Simulation summary

NaCl-type holmium monobismuthide
functional: r²SCAN+rVV10
volumetric mass density: 10.19 g/cc
E_compound − E_competing phases: -274 meV/atom
density of states at the Fermi level: 0.12 per eV per atom

Ca3IrCl3 [Pm-3m]
functional: DFT-HSE06
calculated band gap: 2.49 eV

2H-CuCoO2
functional: r²SCAN+U
E_form: -1.05 eV per atom

LaVGe3 [P63/mmc]
functional: r²SCAN+rVV10
magnetization M: 0.00 μB/atom

TlFeS2 [C2/m]
functional: r²SCAN+rVV10
volumetric mass density: 5.75 g/cc
E_compound − E_competing phases: -31 meV/atom
E_coh: 3.92 eV per atom
observed: TlFeS2 (raguinite): density = 6.4 g/cm³ (measured specific gravity)

Cs2KLuF6 [Fm-3m]
functional: DFT-r2SCAN
ε∞: 2.19

Tb2RhSi3 [Fmmm]
functional: a learned potential, quasi-harmonic to first order, on a structure that the potential relaxed and DFT didn't
orientationally averaged coefficient of linear thermal expansion α at room temperature from a machine-learned interatomic potential: 8.2 ppm/K
MLIP-predicted mean CLTE, 300 K to 1000 K: 8.8 ppm/K
average Grüneisen parameter at room temperature from a machine-learning potential: 1.39
thermal pressure coefficient at room temperature from a machine-learning potential: 2.72 MPa/K
a-axis CTE at room temperature (MLIP): 6.6 ppm/K
αb (300 K, MLIP): 6.5 ppm/K

Cs2LaF5 [I-4m2]
functional: DFT-r2SCAN
volumetric mass density: 4.05 g/cc
E_coh: 4.78 eV per atom